DFT results

At the r2SCAN meta-GGA level, ordered K0.125Na0.375Li0.5O in P-3m1, trigonal shows a volume of 11 Å³/atom. According to HSE06 hybrid DFT, CsRbZnPb in Pnma, orthorhombic has a volume of 44 Å³/atom. According to r²SCAN+U, Ni5O8 in C2/m, monoclinic has a volume of 9 Å³/atom. At the DFT (PBEsol) level, TiTa7 in R-3m, rhombohedral shows a volume of 18 Å³/atom. According to r2SCAN meta-GGA, Y2Au6Cd in Fmmm, orthorhombic has a volume of 20 Å³/atom. According to r2SCAN meta-GGA, K3NiH4Br in P4/nmm, tetragonal has a volume of 20 Å³/atom. At the r2SCAN meta-GGA level, CoNi2Pd in P4/mmm shows a volume of 12 Å³/atom. At the r2SCAN meta-GGA level, Ba2La2Nd2Mg3HfTa2O18 in P-1, triclinic shows a volume of 13 Å³/atom. At the r2SCAN meta-GGA level, CaHf3B8 in P6/mmm, hexagonal shows a volume of 10 Å³/atom. According to r2SCAN meta-GGA, La2MgPd in P4/mmm, tetragonal has a volume of 28 Å³/atom. According to r2SCAN meta-GGA, CdIn7Ga2ON9 in P1 has a volume of 15 Å³/atom. At the r2SCAN meta-GGA level, Be10Si3O16 in P-4 shows a volume of 8 Å³/atom. At the r2SCAN meta-GGA level, Ca3Ta2Nb2O8F2 in P21/m, monoclinic shows a volume of 13 Å³/atom. According to r2SCAN meta-GGA, TbInF4 in Cm, monoclinic has a volume of 17 Å³/atom. At the r²SCAN+rVV10 level, ordered Hg0.125Cd0.875Te in F-43m, cubic shows a volume of 35 Å³/atom. According to r2SCAN meta-GGA, InMoS2 in R3m has a volume of 20 Å³/atom. According to r²SCAN+rVV10, RbRhTe2 in P-3m1, trigonal has a volume of 29 Å³/atom. According to HSE06 hybrid DFT, SrSi4O9 in P-6c2, hexagonal has a volume of 12 Å³/atom. At the r2SCAN meta-GGA level, Sc2Mo3GeB2 in I4cm, tetragonal shows a volume of 14 Å³/atom. According to r2SCAN meta-GGA, YCu3Ga2 in P6/mmm has a volume of 16 Å³/atom. At the r²SCAN+rVV10 level, Cd4BeTe5 in I-4, tetragonal shows a volume of 32 Å³/atom. According to r2SCAN meta-GGA, Mg2AlF7 in P-1, triclinic has a volume of 11 Å³/atom. According to r²SCAN+D4, AsTeSe4 in C2/m, monoclinic has a volume of 25 Å³/atom. According to r²SCAN+U, Cs2Ni2Mo3O12 in P213 has a volume of 16 Å³/atom. According to r²SCAN+rVV10, Rb6PdGe4Cl24 in C2/m, monoclinic has a volume of 29 Å³/atom. According to r2SCAN meta-GGA, Gd9Ti6NbO28 in P1 has a volume of 12 Å³/atom. At the r2SCAN meta-GGA level, Y5Ni2Rh3 in R-3m, rhombohedral shows a volume of 20 Å³/atom. At the r2SCAN meta-GGA level, TlGe2Te3 in Imm2, orthorhombic shows a volume of 30 Å³/atom. According to r2SCAN meta-GGA, LiBiO3 in R3c has a volume of 12 Å³/atom. According to r²SCAN+rVV10, PbPtS3 in Pnma, orthorhombic has a volume of 21 Å³/atom. At the r2SCAN meta-GGA level, IrGeP in Pmn21, orthorhombic shows a volume of 16 Å³/atom. According to r2SCAN meta-GGA, CaTb3Sc4Te8 in R-3m, rhombohedral has a volume of 28 Å³/atom.